Calculated properties

zincblende ZnS (F4̄3m), S-site vacancy by r2SCAN with HSE06 band edges => unpaired-electron count n_unp at a net charge of +2 0.00, unpaired-electron count n_unp at a net charge of 0 0.00, unpaired-electron count n_unp at a net charge of -1 1, unpaired-electron count n_unp at a net charge of -2 0.00
Hf₂ON₂ (I4/mmm), N-site vacancy by r2SCAN with HSE06 band edges (remark: further charges may be stable) => unpaired-electron count n_unp at a net charge of +3 0.00, unpaired-electron count n_unp at a net charge of +2 1, unpaired-electron count n_unp at a net charge of +1 0.00
Ba4SeS3 (Cmmm), interstitial Ba by r2SCAN+rVV10 with HSE06 band edges (remark: further charges may be stable) => unpaired-electron count n_unp at a net charge of +2 0.00, unpaired-electron count n_unp at a net charge of +1 1, unpaired-electron count n_unp at a net charge of 0 0.00
AgCuZnSiTe₄ (I4̄), P replacing Si by r2SCAN+rVV10 with HSE06 band edges => unpaired-electron count n_unp at a net charge of +1 0.00, unpaired-electron count n_unp at a net charge of 0 1, unpaired-electron count n_unp at a net charge of -1 0.00
SrGa₂Ge₂O₈ (P2₁/c), Al replacing Ge, site 4e at 0.06 0.08 0.74 by r2SCAN with HSE06 band edges (remark: further charges may be stable) => unpaired-electron count n_unp at a net charge of 0 1, unpaired-electron count n_unp at a net charge of -1 0.00
Ca2BiVO6 (Cmc21), Bi vacancy by r2SCAN with HSE06 band edges => unpaired-electron count n_unp at a net charge of +2 1, unpaired-electron count n_unp at a net charge of +1 0.00, unpaired-electron count n_unp at a net charge of 0 1, unpaired-electron count n_unp at a net charge of -1 0.00, unpaired-electron count n_unp at a net charge of -2 1, unpaired-electron count n_unp at a net charge of -3 0.00
GaS (P6̄m2), P replacing S, site 2i at 2/3 1/3 0.15 by r2SCAN+rVV10 with HSE06 band edges => unpaired-electron count n_unp at a net charge of 0 1, unpaired-electron count n_unp at a net charge of -1 0.00
MgCN₂ (R3̄m), vanadium replacing Mg by r2SCAN with HSE06 band edges => unpaired-electron count n_unp at a net charge of +2 1, unpaired-electron count n_unp at a net charge of +1 2, unpaired-electron count n_unp at a net charge of 0 3, unpaired-electron count n_unp at a net charge of -3 0.00